First-principles data

We ran r²SCAN on In₄NAs₃ in P3m1, no. 156 (uniaxial strain ε = +2% along [0001]) and found that its avg. transverse strain ε_T is -0.521 %.
When Ni2In-type FeMnGe in P6₃/mmc, no. 194 is calculated with r²SCAN, the enthalpy of formation is 0.0 eV atom⁻¹.
When antiperovskite SnSr₃O ([110], [001] shear strain component = +4.5%) is calculated with HSE, the computed minimum direct band gap is 0.196 eV, the strain-induced change in total energy is 7.371 meV atom⁻¹ and the tangential stress is 1.934 GPa.
We ran HSE on In2B2N3P in Imm2 and found that its computed E_g is 1.0 eV.
We ran GW (G0W0@PBEsol) on InScO₃ in P6₃/mmc, no. 194 and found that its computed E_g is 3.6 eV.
We ran MVS on ZnIr₂Fe in P4/mmm, no. 123 ((001) plane strained biaxially by +1%) and found that its magnetic moment is 0.0 μB/atom.
When Ga3B2As5 in Imm2 is calculated with GGA-PBEsol, the hole effective mass m_h* harmonically averaged over directions is 0.139 m_e.
When CsGeSbI6 in P-31c is calculated with r²SCAN, the conduction-band effective mass is 0.64 m_e.
We ran HSE on RbK2Ag3C6 in C2/m and found that its enthalpy of formation is 0.3 eV atom⁻¹.
We ran WC on Cu₃W in Fm3̄m, no. 225 (-3.6% biaxial (001) strain at constant perpendicular cell length) and found that its N(E) within ~0.2 eV of E_F is 0.544 states/eV per atom and its average band velocity magnitude at E_F is 3.640 10⁵ m/s.
When Mo₂SnS₈ in C2/m, no. 12 is calculated with rev-vdW-DF2, the mean atomic volume is 21 A^3/atom.
We ran HSE on ZrTa3Pt2Ge4 in Cm (-1% uniaxial strain along [001]) and found that its mean atomic volume is 17 A^3/atom.
We ran r²SCAN on Ni₆Pd₂CoFe₃ in P4mm, no. 99 ((110) plane strained biaxially by +0.5%) and found that its out-of-plane strain normal to (110) is -0.330 %.
When HfNa₂Cl₄Br₂ in C2/m, no. 12 is calculated with rSCAN (remark: doubtful: it includes the strain energy of another functional's geometry), the enthalpy of formation is -2.0 eV atom⁻¹.
When C20H16Br4FeS8Se8 in P-1 (-0.8% biaxial strain in the (010) plane) is calculated with HSE06+D3(BJ), the largest on-site spin moment is 4.000 Bohr magnetons.
We ran GGA-PBEsol on ordered TiW₀.₅Mo₀.₅Co₄ in P3m1, no. 156 and found that its bulk elastic modulus is 244 GPa.